First-principles data

With HSE06 on r²SCAN geometries, we obtain for an H atom (neighbours In at 1.78 Å (which has 4 O); nearest O at 2.72 and 2.74 Å) at an O vacancy holding one H (charge -1; as H on metal; the missing O was bonded to 3 In; nearest metals In at 2.0 Å, In at 2.6 Å, In at 2.9 Å, Zn at 3.1 Å and In at 3.6 Å) in InGaZnO<sub>4</sub> (amorphous, low density, 4.75 g/cm³) (remark: such values missed their lab check, which had only other elements; a learned potential made the glass; metals trap two of the electrons, and in HSE06 such forms are almost never as stable as charge +1) a quadrupole coupling C_Q of ²H of 0.050 MHz and a field-gradient asymmetry η of 0.17.